First-principles data

DFT-PBEsol predicts that ZnMgTe2 (P3m1) (+1.6% biaxial strain in (0001), no Poisson relaxation) has a ⟨dNN⟩ of 2.696 angstrom, a minimum first-shell coordination distance d_min of Te of 2.652 angstrom and a maximum distance from Te to its first-shell neighbors of 2.821 angstrom.

DFT-PBEsol gives Ga2MnSi (Fm-3m) (on the lattice of Ni2MnSi) a ⟨dNN⟩ of 2.433 angstrom and a Ga-site bond length averaged over the 8 nearest neighbours of 2.433 angstrom.

DFT-PBE gives CuS (P42/mmc) (+1% uniaxial strain along [110], other dimensions held) a ⟨dNN⟩ of 2.311 angstrom, a minimum first-shell coordination distance d_min of Cu of 2.311 angstrom and a maximum distance from Cu to its first-shell neighbors of 2.311 angstrom.

DFT-PBEsol predicts that AlRuBi2O6 (R3) (keeping the Bi2RuScO6 lattice) has a ⟨dNN⟩ of 2.061 angstrom and an Al-site bond length averaged over the 6 nearest neighbours of 1.985 angstrom.

DFT-PBEsol gives FeV3Si4 (R3) (keeping the Mn3FeSi4 lattice) a ⟨dNN⟩ of 2.270 angstrom and a V-site bond length averaged over the 13 nearest neighbours of 2.549 angstrom.

DFT (r2SCAN) predicts that AuCsBr3 (I4/mmm) (keeping the CsAuCl3 lattice) has a ⟨dNN⟩ of 2.724 angstrom and a mean radius of the first coordination shell around the bromine site of 2.472 angstrom.

DFT (r2SCAN) gives Pb7S6Se (C2/m) (+2% axial strain along [001] at fixed cross-section) a ⟨dNN⟩ of 3.004 angstrom, a minimum first-shell coordination distance d_min of Pb of 2.997 angstrom and a maximum distance from Pb to its first-shell neighbors of 3.079 angstrom.

DFT-PBEsol predicts that AlGaIn2S6 (Cm) (+3% biaxial strain in (010), no Poisson relaxation) has a ⟨dNN⟩ of 2.410 angstrom, a minimum first-shell coordination distance d_min of In of 2.491 angstrom and a maximum distance from In to its first-shell neighbors of 2.945 angstrom.

DFT (r2SCAN) predicts that Ta3CB2 (Amm2) (keeping the Ta3CN2 lattice) has a ⟨dNN⟩ of 1.926 angstrom and a B-site bond length averaged over the 5 nearest neighbours of 2.109 angstrom.

DFT-PBE predicts that AlGaInP3 (P3m1) ([0001]–[11-20] shear strain: +3%) has a ⟨dNN⟩ of 2.405 angstrom, a minimum first-shell coordination distance d_min of In of 2.500 angstrom and a maximum distance from In to its first-shell neighbors of 2.578 angstrom.

DFT-PBEsol predicts that GaAl3P3As (Cm) (+2% biaxial strain in the (001) plane, other dimensions held) has a ⟨dNN⟩ of 2.403 angstrom, a minimum first-shell coordination distance d_min of Al of 2.380 angstrom and a maximum distance from Al to its first-shell neighbors of 2.489 angstrom.

DFT (r2SCAN) predicts that ZnSn2MgO4 (Pmmm) (keeping the MgCd2ZnO4 lattice) has a ⟨dNN⟩ of 2.211 angstrom and a Sn-site bond length averaged over the 6 nearest neighbours of 2.271 angstrom.

DFT-PBEsol predicts that galena (PbS) (Fm-3m) (+2.4% uniaxial strain along [001], other dimensions held) has a ⟨dNN⟩ of 2.952 angstrom, a minimum first-shell coordination distance d_min of Pb of 2.952 angstrom and a maximum distance from Pb to its first-shell neighbors of 3.023 angstrom.

DFT-PBE predicts that HfZrBa2O6 (P4/mmm) (keeping the Pb2ZrHfO6 lattice) has a ⟨dNN⟩ of 2.253 angstrom and a Ba-site bond length averaged over the 12 nearest neighbours of 2.949 angstrom.

DFT-PBE gives InGaCdO4 (R3m) (+6.75% shear strain between [1-100] and [11-20]) a ⟨dNN⟩ of 2.058 angstrom, a minimum first-shell coordination distance d_min of O of 1.949 angstrom and a maximum distance from O to its first-shell neighbors of 2.321 angstrom.

DFT-PBE gives ScAlO3 (R32) (+2% biaxial strain in the (0001) plane, other dimensions held) a ⟨dNN⟩ of 2.001 angstrom, a minimum first-shell coordination distance d_min of O of 1.959 angstrom and a maximum distance from O to its first-shell neighbors of 2.059 angstrom.

DFT (r2SCAN) predicts that Hf2Ta3C5 (C2/m) (on the lattice of Ti2Ta3C5) has a ⟨dNN⟩ of 2.195 angstrom and a Hf-site bond length averaged over the 6 nearest neighbours of 2.219 angstrom.

DFT (r2SCAN) gives Al3Te4 (Fd-3m) (keeping the Ga3Te4 lattice) a ⟨dNN⟩ of 2.731 angstrom and a mean radius of the first coordination shell around the aluminum site of 2.810 angstrom.

DFT-PBEsol predicts that Bi3Y5 (P63/mcm) (keeping the Y5Sb3 lattice) has a ⟨dNN⟩ of 3.050 angstrom and a Bi-site bond length averaged over the 11 nearest neighbours of 3.270 angstrom.

DFT-PBEsol predicts that Al4SnZnO8 (C2/m) (+1.5% biaxial strain in (001), no Poisson relaxation) has a ⟨dNN⟩ of 1.912 angstrom, a minimum first-shell coordination distance d_min of Sn of 2.295 angstrom and a maximum distance from Sn to its first-shell neighbors of 2.302 angstrom.

PBE+D3(BJ) gives SnZrS2Se2 (P-3m1) (keeping the ZrTiS2Se2 lattice) a ⟨dNN⟩ of 2.592 angstrom and a Sn-site bond length averaged over the 6 nearest neighbours of 2.648 angstrom.

DFT-PBEsol gives tetragonal molybdenum monoboride (+3% axial strain along [100] at fixed cross-section) a ⟨dNN⟩ of 2.107 angstrom, a minimum first-shell coordination distance d_min of B of 1.866 angstrom and a maximum distance from B to its first-shell neighbors of 1.904 angstrom.

DFT-PBE predicts that CuMnTe2 (P-3m1) (keeping the MnFeTe2 lattice) has a ⟨dNN⟩ of 2.694 angstrom and a Cu-site bond length averaged over the 8 nearest neighbours of 2.726 angstrom.

DFT-PBEsol predicts that cubic BaTiO3 (Pm-3m) (+1.5% biaxial strain in the (001) plane, other dimensions held) has a ⟨dNN⟩ of 2.172 angstrom, a minimum first-shell coordination distance d_min of Ti of 1.991 angstrom and a maximum distance from Ti to its first-shell neighbors of 2.021 angstrom.